When a neutral Pt vacancy defect in HfFe4Pt (F-43m) (24-atom supercell) is calculated with DFT-LDA, the near-Fermi-level density of states (DOS, window half-width ≈ 0.4 eV) is 1.210 states/eV per atom, the electron spin polarization in an energy window around E_F is -20.10 % and the highest spin moment of any atom is 1.961 μ_B. When Lu substituting for Sr (12-fold site) in Ruddlesden–Popper Sr3Ti2O7 (I4/mmm) (1 in 6) is calculated with B1WC (remark: doubtful), the calculated max. energy gap near E_F is 3.053 eV, the total magnetization of the cell is 0.000 μ_B and the highest spin moment of any atom is 0.000 μ_B. Experimentally, undoped Sr3Ti2O7 (layered perovskite, I4/mmm) has a band gap of 3.2 eV. When a sheet of PbZnSeTe is calculated with HISS, the calculated max. energy gap near E_F is 2.261 eV and the calculated electronic gap between occupied and empty levels is 2.261 eV. When Ti3Ir2NiGa3 (P-62m) is calculated with r2SCAN meta-GGA, the formation enthalpy is -0.81 eV atom⁻¹. When the (100) facet of FeRhCo2 (I-4m2) (film thickness 3.6 Å) is calculated with r2SCAN+rVV10, the work function φ is 4.51 eV. When ZrSe (P63/mmc) is calculated with DFT (PBEsol), the V/N is 19.3 Å³/atom. When Pb4SSeTe2 (C2/m) is calculated with r2SCAN meta-GGA (remark: doubtful), the orientationally averaged effective hole mass (harmonic average) is 0.136 mₑ. When the (110) facet of Ta4Mo5 (I4/mmm) (film thickness 13.6 Å) is calculated with r2SCAN+SOC, the near-Fermi-level density of states (DOS, window half-width ≈ 0.2 eV) is 0.753 states/eV per atom. When CsCl-type cobalt monosilicide is calculated with r2SCAN-L, the near-Fermi-level density of states (DOS, window half-width ≈ 0.4 eV) is 0.591 states/eV per atom, the electron spin polarization in an energy window around E_F is -58.46 % and the highest spin moment of any atom is 0.751 μ_B. When the (010) facet of Ag2In (Pnma) (film thickness 4.2 Å) is calculated with MS1 (remark: doubtful), the near-Fermi-level density of states (DOS, window half-width ≈ 0.2 eV) is 0.276 states/eV per atom. When Ta3MnGa2C2 (P3m1) is calculated with DFT (PBEsol) (remark: doubtful), the total magnetization of the cell is 4.487 μ_B. We ran rev-vdW-DF2 on the (001) facet of Hf2Nb2C3 (C2/m) (film thickness 5.3 Å) and found that its calculated energy band gap is 0.00 eV. We ran DFT (PBEsol) on Pd3PtGe2 (C2/c) and found that its near-Fermi-level density of states (DOS, window half-width ≈ 0.4 eV) is 0.212 states/eV per atom. We ran BEEF-vdW on a (001) film of LaIrGe2 (thickness ~9 Å, Cu replacing the outermost Ir atoms) and found that its work function φ is 4.00 eV. We ran r2SCAN meta-GGA on neutral Al on the Pt site in Ru2Pt2NiAl5 (P4/mmm) (40-atom supercell) and found that its greatest distance moved by any host atom is 0.111 Å. When ordered Cd0.8Zn0.2S (R3m) is calculated with r2SCAN+D4+SOC, the m_e* is 0.16 mₑ.